DFT results

With r2SCAN+U, we obtain for FeMoSbO₆ (space group No. 102) an average Bader volume of Fe of 9.2 Å^3, an average Bader volume of Mo of 9.5 Å^3, an average Bader volume of Sb of 9.1 Å^3 and an average Bader volume of O of 12.3 Å^3. Calculations on K₃NaPu₂Se₆ (space group No. 12) with r2SCAN+rVV10 yield an average Bader volume of K of 21.7 Å^3, an average Bader volume of Na of 9.7 Å^3, an average Bader volume of Pu of 20.4 Å^3 and an average Bader volume of Se of 39.4 Å^3. With r2SCAN+rVV10, we obtain for C₄H₇N₃O₂ (space group No. 14) an average Bader volume of C of 7.9 Å^3, an average Bader volume of H of 3.2 Å^3, an average Bader volume of O of 17.2 Å^3 and an average Bader volume of N of 14.8 Å^3. Calculations on Sc5NiTe2 (space group Pbam) with DFT (r2SCAN) yield an average Bader volume of Sc of 13.9 Å^3, an average Bader volume of Ni of 31.6 Å^3 and an average Bader volume of Te of 37.3 Å^3. Calculations on Sr₃Pd₄Zn₄ (space group No. 217) with DFT (r2SCAN) yield an average Bader volume of Sr of 20.8 Å^3, an average Bader volume of Pd of 24.0 Å^3 and an average Bader volume of Zn of 20.9 Å^3. Calculations on Ba₂NiZn₄ (space group No. 139) with DFT (r2SCAN) yield an average Bader volume of Ba of 31.7 Å^3, an average Bader volume of Ni of 16.8 Å^3 and an average Bader volume of Zn of 27.2 Å^3. Calculations on Sr₄PtZr₃O₁₂ (space group No. 2) with DFT (r2SCAN) yield an average Bader volume of Sr of 16.2 Å^3, an average Bader volume of Pt of 12.3 Å^3, an average Bader volume of Zr of 9.8 Å^3 and an average Bader volume of O of 13.6 Å^3. Calculations on TlSn₂(PO₄)₃ (space group No. 167) with DFT (r2SCAN) yield an average Bader volume of Tl of 29.2 Å^3, an average Bader volume of Sn of 9.4 Å^3, an average Bader volume of P of 2.7 Å^3 and an average Bader volume of O of 16.0 Å^3. With DFT (r2SCAN), we obtain for RhCuAgZn (space group No. 216) an average Bader volume of Rh of 16.9 Å^3, an average Bader volume of Cu of 11.4 Å^3, an average Bader volume of Ag of 15.5 Å^3 and an average Bader volume of Zn of 11.2 Å^3. Calculations on V3Rh7 (space group C2/m) with DFT (r2SCAN) yield an average Bader volume of V of 9.3 Å^3 and an average Bader volume of Rh of 15.3 Å^3. Calculations on SrLaRh2In4 (space group Amm2) with DFT (r2SCAN) yield an average Bader volume of Sr of 18.8 Å^3, an average Bader volume of La of 23.6 Å^3, an average Bader volume of Rh of 23.7 Å^3 and an average Bader volume of In of 24.5 Å^3. With DFT (r2SCAN), we obtain for CaMgPd2Al2 (space group P-3m1) an average Bader volume of Ca of 15.0 Å^3, an average Bader volume of Mg of 5.7 Å^3, an average Bader volume of Pd of 33.5 Å^3 and an average Bader volume of Al of 14.4 Å^3. Calculations on LaYRhPd (space group No. 216) with DFT (r2SCAN) yield an average Bader volume of La of 20.8 Å^3, an average Bader volume of Y of 15.8 Å^3, an average Bader volume of Rh of 27.1 Å^3 and an average Bader volume of Pd of 25.4 Å^3. With DFT (r2SCAN), we obtain for Ba2Mg2B2TeO10 (space group Cmce) an average Bader volume of Ba of 22.3 Å^3, an average Bader volume of Mg of 4.8 Å^3, an average Bader volume of B of 1.6 Å^3, an average Bader volume of Te of 8.5 Å^3 and an average Bader volume of O of 14.3 Å^3. Calculations on CsNa₂Cu₃P₂ (space group No. 166) with DFT (r2SCAN) yield an average Bader volume of Cs of 39.4 Å^3, an average Bader volume of Na of 10.4 Å^3, an average Bader volume of Cu of 17.7 Å^3 and an average Bader volume of P of 34.2 Å^3. With r2SCAN+U+rVV10, we obtain for Fr₂Fe₂Cl₇ (space group No. 8) an average Bader volume of Fr of 42.2 Å^3, an average Bader volume of Fe of 13.7 Å^3 and an average Bader volume of Cl of 35.1 Å^3. With DFT (r2SCAN), we obtain for Sc₂RuBi (space group No. 123) an average Bader volume of Sc of 12.1 Å^3, an average Bader volume of Ru of 26.6 Å^3 and an average Bader volume of Bi of 33.9 Å^3. Calculations on La₃SnO (space group No. 12) with r2SCAN+rVV10 yield an average Bader volume of La of 29.1 Å^3, an average Bader volume of Sn of 44.5 Å^3 and an average Bader volume of O of 13.7 Å^3. With DFT (r2SCAN), we obtain for Sc2HfRh3Ge3 (space group Amm2) an average Bader volume of Sc of 10.6 Å^3, an average Bader volume of Hf of 13.8 Å^3, an average Bader volume of Rh of 19.4 Å^3 and an average Bader volume of Ge of 18.0 Å^3. Calculations on La₂Co₃ZnGe₄ (space group No. 115) with DFT (r2SCAN) yield an average Bader volume of La of 20.7 Å^3, an average Bader volume of Co of 14.8 Å^3, an average Bader volume of Zn of 15.3 Å^3 and an average Bader volume of Ge of 19.0 Å^3. With DFT (r2SCAN), we obtain for Mg₄Ir₃Zn (space group No. 139) an average Bader volume of Mg of 5.0 Å^3, an average Bader volume of Ir of 27.3 Å^3 and an average Bader volume of Zn of 18.6 Å^3. With DFT (r2SCAN), we obtain for MoPd₉Zn₂ (space group No. 123) an average Bader volume of Mo of 13.1 Å^3, an average Bader volume of Pd of 15.5 Å^3 and an average Bader volume of Zn of 11.5 Å^3. Calculations on CsRbWS4 (space group P21/m) with r2SCAN+rVV10 yield an average Bader volume of Cs of 37.7 Å^3, an average Bader volume of Rb of 27.1 Å^3, an average Bader volume of W of 15.2 Å^3 and an average Bader volume of S of 35.1 Å^3. Calculations on La₅RhGe₂ (space group No. 55) with DFT (r2SCAN) yield an average Bader volume of La of 25.9 Å^3, an average Bader volume of Rh of 33.2 Å^3 and an average Bader volume of Ge of 35.6 Å^3.